First-principles data

Compound, Case, Method, Remark, Result
"W adatom on free-standing 1H-MoSe₂ monolayer with a MoSe_3 vacancy cut from the upper face, one Mo removed with three of its Se neighbours", adsorption site on approach from below, r2SCAN+rVV10, this method missed its lab check, height relative to the layer mid-plane (negative below) -0.05 Å
Na adatom on a free-standing 1H-WS₂ monolayer containing a single top-layer S vacancy, activated state for permeation through the membrane, r2SCAN+rVV10, -, height relative to the layer mid-plane (negative below) -0.57 Å; electrons lost by Na according to Bader charge analysis 0.75 e; Hirshfeld spin moment of Na 0.02 μ_B; total magnetic moment 1 μ_B; r_min(Na–S) 2.34 Å; r_min(Na–W) 2.41 Å
one Al atom on a substrate-free 1T-HfS₂ single layer with an isolated S vacancy in the upper atomic plane of S, "deposited from above, final relaxed position", r2SCAN+rVV10, this method missed its lab check, height relative to the layer mid-plane (negative below) 2.19 Å
individual Br atom on a suspended single-layer h-BN membrane with an isolated nitrogen monovacancy, "TS for traversing the defect, its two faces distinct once relaxed, one named upper by convention", r2SCAN+rVV10, -, height above the sheet's mid-plane -0.19 Å; atoms-in-molecules (Bader) charge of the bromine atom -0.70 e; magnetic moment in the PAW sphere of Br 0.05 μB; shortest guest–sheet Br–B distance 1.86 Å; largest shift in position of a sheet atom 1.54 Å; membrane deformation energy 4.57 eV
Au adatom on a free-standing 1H-MoS₂ monolayer containing a single top-layer S vacancy, adsorption site on approach from below, r2SCAN+rVV10, this method missed its lab check, height relative to the layer mid-plane (negative below) -3.70 Å
Ag adatom on a free-standing 1H-WS₂ monolayer containing a single top-layer S vacancy, adsorption site on approach from below, r2SCAN+rVV10, this method missed its lab check, height relative to the layer mid-plane (negative below) -3.44 Å
"Au adatom on free-standing 1H-WSe₂ monolayer with a WSe_3 vacancy cut from the upper face, one W removed with three of its Se neighbours", "deposited from above, final relaxed position", r2SCAN+rVV10, this method missed its lab check, height relative to the layer mid-plane (negative below) 1.47 Å
Ga adatom on a free-standing 1H-WS₂ monolayer containing a single top-layer S vacancy, "deposited from above, final relaxed position", r2SCAN+rVV10, this method missed its lab check, height relative to the layer mid-plane (negative below) 2.65 Å
one Al atom on free-standing monolayer 1T-TiS2 with one S vacancy in the upper face, where it lands from below, r2SCAN+rVV10, this method missed its lab check, height relative to the layer mid-plane (negative below) -2.51 Å
W adatom on a free-standing 1H-WSe₂ monolayer containing a single top-layer Se vacancy, activated state for permeation through the membrane, r2SCAN+rVV10, -, height relative to the layer mid-plane (negative below) -2.53 Å; electrons lost by W according to Bader charge analysis 0.65 e; Hirshfeld spin moment of W 2.65 μ_B; total magnetic moment 4 μ_B; r_min(W–Se) 2.34 Å; nearest-neighbor W-W distance 2.66 Å
Ca adatom on a free-standing GaSe monolayer containing a single top-layer Se vacancy, "deposited from above, final relaxed position", r2SCAN+rVV10, this method missed its lab check, height relative to the layer mid-plane (negative below) 3.46 Å
Re adatom on a free-standing 1H-MoS₂ monolayer containing a single top-layer S vacancy, "deposited from above, final relaxed position", r2SCAN+rVV10, this method missed its lab check, height relative to the layer mid-plane (negative below) 1.87 Å